Simulation summary

When K2MgGeO4 [No. 82] is calculated with r2SCAN+U, the net moment is 0.00 μB/atom.